DFT results

1. C14H12Cl6Si2 in P-1, at 1 gigapascals: HSE06+D3 calculated Eg (direct) 5.167 eV
2. C12H8AgN5O3 in C2, at 2 gigapascals: rVV10 calculated Eg (direct) 1.479 eV
3. Sc2In2P3F3 in C2: evGW0@r2SCAN calculated Eg (direct) 1.599 eV, median of the energy distribution of optical transitions 4.591 eV
4. Rb2SiSb2 in Ibam, +1% biaxial strain in (010), no Poisson relaxation: r2SCAN+D3(BJ)-ATM calculated Eg (direct) 1.023 eV